Calculated properties

At the r²SCAN level, an O atom (bonded to 1 In, 1 Ga and 1 Zn; to 1 In, 1 Ga and 2 Zn without the defect; 2.50 Å from the defect) at an O vacancy (charge +2; the missing O was bonded to 1 Ga and 2 Zn; nearest metals Zn at 2.3 Å, Zn at 2.4 Å, Ga at 2.5 Å, Zn at 2.9 Å and Ga at 3.0 Å) in amorphous oxide with a metal composition of In:Ga:Zn = 1:3:6 (remark: such values missed their lab check; a learned potential made the glass) shows an oxygen-17 quadrupolar coupling C_Q of 4.38 MHz and a ηQ of 0.39. According to HSE06 ΔSCF on r2SCAN+rVV10 geometries, a surface Al atom (bonded to 3 N, and to Cl of the adsorbate; 1.7 Å below the adsorbate-free surface's top heavy atom; one of 2 alike) beside intact adsorbed TiCl4 on AlN(0001) with 75% F coverage relative to the top-layer Al sites (θ = 1.00 nm⁻²) (remark: its lab check passed, but had no case like this; the slab has an unscreened polarization field; the slab's own field lowers the top's lines by roughly 0.55 eV against the substrate's; its calibration, in a metal, may not carry over; a bond of the surface opens) has an EB(Al 2p3/2) (adsorbate-free surface E_vac = 0, calibrated to one experimental line) of 80.34 eV. At the r2SCAN + one-dimensional multiphonon theory with HSE06 coupling level, the O(i)–P(Si) pair in quartz (silica) (P3_221) (total magnetic moment 0 μB for q = +1 and 1 μB for q = 0, metastable configuration at q = 0) (remark: one vibration describes it poorly; from an extrapolated curve; such values missed their lab check badly, and real capture can be far faster) shows an electron-capture cross section of the +1 charge state at 300 K, direct multiphonon process of 1.8e-14 cm². At the GGA-PBEsol level, Mo3Si (trimolybdenum silicide) (Pm-3n) (Cr3Si-type phase, stretched in the [100] direction under uniaxial stress conditions) (remark: not checked against measurements; in r2SCAN an instability sets in before the peak) shows an engineering tensile strain at peak stress of 32.5 %. According to ωB97M-V/SMD//B3LYP-D4 with no outer waters, [Bi(C4H5O6)(H2O)7]2+ in water (square antiprismatic, singlet, ligand bound by 1 carboxyl O, protonated at alcohol O ×2 and carboxyl O; ligand, in any protonation state: L-tartrate) has an IAO charge on Bi of 1.83 e, an intrinsic atomic orbital charge on the L-tartrate ligand of -0.63 e, a mean IAO fragment charge per aquo ligand of 0.11 e and a charge of the most positive hydrogen atom in the intrinsic atomic orbital basis of 0.438 e. At the GGA-PBEsol level, La:ZrO2 in the antipolar Pbca phase, 6.25 cation% La, with compensating V_O on 1.56% of O sites (Zr30La2O63 SQS supercell, one configuration, matched to the polar phase's (001) plane at 0% biaxial strain, own lowest-energy orientation) (remark: not checked against measurements) shows a min(apc, bpc, cpc) of 5.076 Å, an intermediate-length cell edge in the pseudocubic setting of 5.103 Å and a longest pseudocubic lattice parameter of 5.284 Å. At the transition-state theory on r2SCAN+rVV10 level, the reaction Ga-O + H2O → Ga-OH + H-O of one molecule with one Ga-O bond in InGaZnO4 in the amorphous state (at a typical 1.87 Å Ga–O bond (attacked Ga with CN = 5 to O, leaving O bound to 1 Ga + 2 Zn + 1 In, angles 103°, 106° and 131° to the bond)) (remark: not checked against measurements; a learned potential made the glass; other bonds change too; the search is unsure in glasses with a metal; rough, as the saddle's unstable mode wasn't resolved; the attacked bond doesn't fully break; no tunnelling or back reaction) shows a log10 of the reaction rate per bond in s⁻¹ at 400 °C, in equilibrium with the gas at 1 bar of -3.1 and a log10 of the reaction rate per bond in s⁻¹ at 900 °C, in equilibrium with the gas at 1 bar of 0.0. According to transition-state theory on RPBE with PBEsol's prefactor, a single Sn adatom at a close-packed step of V(110) (remark: the same calculation in r2SCAN+rVV10 missed its lab check on barriers) has a single-path hop rate of a step-attached adatom along the step foot at 25 °C of 6e+08 s⁻¹, a single-path hop rate of a step-attached adatom along the step foot at 100 °C of 3e+09 s⁻¹, a single-path hop rate of a step-attached adatom along the step foot at 250 °C of 1.9e+10 s⁻¹ and a single-path hop rate of a step-attached adatom along the step foot at 400 °C of 5.3e+10 s⁻¹.